{"compound": "tetragonal W4Cr5", "space_group": "I4/mmm, No. 139", "method": "r²SCAN", "volume per atom [Å³ per atom]": 13.5}
{"compound": "cubic Ba3CaO4", "space_group": "Pm-3m, No. 221", "method": "DFT-LDA", "remark": "doubtful: the cell and its end members may not have kept one structure", "excess enthalpy over a mechanical mixture of Fm-3m BaO and Fm-3m CaO [meV per atom]": 134.8}
{"compound": "trigonal Pd2Te2SeS", "space_group": "P3m1, No. 156", "system": "2D sheet, 2 layers", "method": "HISS", "calculated band gap E_g [eV]": 0.00}
{"compound": "tetragonal antiperovskite Li2HOCl", "system": "2D sheet, 2 layers", "method": "r2SCAN+D3(BJ)", "remark": "doubtful", "EA [eV]": 8.14}
{"compound": "orthorhombic Co5Pt6Ni", "space_group": "Immm, No. 71", "system": "(001) slab, 11.3 Å film", "method": "GGA-PBEsol", "mean nearest-neighbour distance [angstrom]": 2.560, "film thickness measured between the outermost atomic centers [angstrom]": 9.393, "shortest nearest-neighbor distance [angstrom]": 2.513}
{"compound": "orthorhombic La3Ru", "space_group": "Pnma, No. 62", "system": "Fe_Ru, 1 in 8", "method": "r²SCAN", "ΔE_sub [eV]": 1.68}
{"compound": "AgMnBr3", "space_group": "C2/m", "method": "mTASK", "maximum spin magnetic moment on a single atom [μ_B]": 4.666}
{"compound": "tetragonal AuAgIn", "space_group": "I4mm, No. 107", "system": "(100) slab, 10.7 Å film", "method": "r2SCAN+SOC", "electron work function [eV]": 4.43}
{"compound": "monoclinic Pb2RuBiO6", "space_group": "P2_1/c, No. 14", "system": "(001) slab, 16.6 Å film", "method": "DFT-LDA", "remark": "not the ground state; doubtful: it includes the strain energy of another functional's geometry", "surface energy σ [J m⁻²]": 1.01}
{"compound": "triclinic SnSi3", "space_group": "P1, No. 1", "system": "neutral V_Sn (site 1 of 2), 32-atom cell", "method": "r²SCAN", "average nearest-neighbor outward relaxation at the defect site [angstrom]": -0.323, "greatest distance moved by any host atom [angstrom]": 0.621}
{"compound": "InGeO3", "space_group": "P-31m", "system": "Al substituting for Ge, 1 in 6", "method": "DFT-LDA", "remark": "doubtful: it includes the strain energy of another functional's geometry", "ΔE_sub [eV]": -1.45}
{"compound": "Cs2KHSe2O8", "space_group": "C2/m", "method": "GGA-PBEsol", "θ_D from elastic constants [K]": 191.8}
{"compound": "hexagonal FePt5", "space_group": "P-62m, No. 189", "system": "(10-10) slab, 16.5 Å film", "method": "HSE", "electron work function [eV]": 5.23}
{"compound": "Hf2TiTe6", "space_group": "P-31m", "method": "r2SCAN+D3(BJ)", "formation energy [eV atom⁻¹]": -0.92}
{"compound": "orthorhombic HgNO3I", "space_group": "Pnma, No. 62", "system": "neutral Cu_i, 48-atom cell", "method": "RS-DDH", "calculated energy gap between occupied and unoccupied states [eV]": 1.950, "net μ_spin per cell [μ_B]": 1, "maximum spin magnetic moment on a single atom [μ_B]": 0.299}
{"compound": "monoclinic CaSn4O9", "space_group": "C2, No. 5", "method": "LAK", "remark": "doubtful: it includes the strain energy of another functional's geometry", "formation energy [eV atom⁻¹]": -2.00}
{"compound": "tetragonal CaAg2GaS4", "space_group": "I-42m, No. 121", "system": "(100) slab, 13.6 Å film", "method": "r²SCAN", "mean nearest-neighbour distance [angstrom]": 2.399, "film thickness measured between the outermost atomic centers [angstrom]": 12.91, "shortest nearest-neighbor distance [angstrom]": 2.251}
{"compound": "HfCrRuAl", "space_group": "F-43m", "method": "r²SCAN", "net magnetization [μB per atom]": 0.75}
{"compound": "triclinic Mg3Cd4S4Se3", "space_group": "P1, No. 1", "system": "Te_S (next to 1 Cd and 3 Mg), 1 in 8", "method": "WC", "remark": "doubtful: it includes the strain energy of another functional's geometry", "ΔE_sub [eV]": 1.26}
{"compound": "tetragonal Hf2NbAg", "space_group": "P4/mmm, No. 123", "method": "SevenNet-l3i5 (machine-learned potential)", "remark": "doubtful: it relaxed to a cell whose proportions differ from the given one's by over 8%", "G_VRH [GPa]": 20.81, "VRH Young's modulus [GPa]": 59.06, "elastic stiffness constant C11 [GPa]": 145.6, "elastic stiffness constant C12 [GPa]": 97.02, "elastic stiffness constant C13 [GPa]": 120.2, "elastic stiffness constant C33 [GPa]": 127.1}
{"compound": "rhombohedral Sr2AsCl", "space_group": "R-3m, No. 166", "system": "(11-20) slab, 11.1 Å film", "method": "GW (G0W0 from r2SCAN)", "calculated smallest direct gap [eV]": 2.097}
{"compound": "L21 Co2FeAl", "system": "Ru_Fe, 1 in 8", "method": "r²SCAN", "a-axis length [angstrom]": 5.683, "⟨d⟩ from the doped site to its 8 NNs [angstrom]": 2.485, "per-atom volume change ΔV/V_0 [%]": 1.296}
{"compound": "YScN2", "space_group": "Pmmm", "system": "neutral Sc vacancy (site 2 of 2), 24-atom cell, from the pure elements", "method": "r²SCAN", "formation energy E_f [eV]": 10.29}
{"compound": "orthorhombic RbTlAu2I4", "space_group": "I222, No. 23", "method": "SCAN+rVV10", "remark": "doubtful", "conduction-band effective mass [m₀]": 1.20}
{"compound": "tetragonal Hf3TaFe4", "space_group": "P4/mmm, No. 123", "method": "optB88-vdW", "electronic DOS in a window of about ±0.4 eV centered on the Fermi energy [states/eV per atom]": 0.685, "spin polarization near the Fermi level [%]": 37.44, "maximum spin magnetic moment on a single atom [μ_B]": 0.656}
{"compound": "rhombohedral BaNi2Ge", "space_group": "R-3m, No. 166", "method": "HSE", "calculated band gap E_g [eV]": 0.00}
{"compound": "ZrCd3", "space_group": "Pm-3m", "system": "(111) surface, 15.0 Å film", "method": "r²SCAN", "mean nearest-neighbour distance [angstrom]": 2.993, "film thickness measured between the outermost atomic centers [angstrom]": 12.85, "shortest nearest-neighbor distance [angstrom]": 2.979}
{"compound": "cubic Y2Ni6B", "space_group": "Fm-3m, No. 225", "method": "r²SCAN", "a-axis length [angstrom]": 7.772, "mass density [g/cc]": 7.653, "mean nearest-neighbour distance [angstrom]": 2.188, "shortest nearest-neighbor distance [angstrom]": 2.027}
{"compound": "Os2B3", "space_group": "P63/mmc", "method": "DFT-LDA", "remark": "doubtful: it includes the strain energy of another functional's geometry", "formation energy [eV atom⁻¹]": -0.25}
{"compound": "tetragonal Fe5Pt3Pd2", "space_group": "P4/mmm, No. 123", "system": "(110) slab, 7.6 Å film", "method": "EAM (force field)", "surface energy σ [J m⁻²]": 2.28}
{"compound": "Ti4NbMoSi2", "space_group": "Pm", "method": "EV93", "electronic DOS in a window of about ±0.4 eV centered on the Fermi energy [states/eV per atom]": 1.219}
{"compound": "orthorhombic TaSi2C3", "space_group": "Cmc2_1, No. 36", "method": "GGA-PBEsol", "bulk elastic modulus [GPa]": 217}